Calculated properties

DFT-r2SCAN predicts that In₄Au₃PtBa₂ (P-4m2, no. 115) has an interband part of Im ε(ω) at a photon energy of 3 eV of 5.6 and an interband part of Im ε(ω) at a photon energy of 5 eV of 5.7.

DFT-r2SCAN predicts that YPdPtAg (Pmmm) has a 4d-projected electron count per Y site in the occupied bands of 2.1, a centroid of the occupied Y 4d PDOS (E_F = 0) of -3.78 eV, a 4d-projected electron count per Pd site in the occupied bands of 9.3, a centroid of the occupied Pd 4d PDOS (E_F = 0) of -3.47 eV, a 5d-projected electron count per Pt site in the occupied bands of 9.1 and a centroid of the occupied Pt 5d PDOS (E_F = 0) of -3.60 eV.

r2SCAN+rVV10 gives ScHgCsBr₆ (P312, no. 149) a volume of 38 Å³/atom.

DFT-r2SCAN predicts that Cu₄IrZr₅ (P4/mmm, no. 123) has a minimum zirconium–copper bond distance d_min of 2.82 Å and a minimum zirconium–iridium bond distance d_min of 2.83 Å.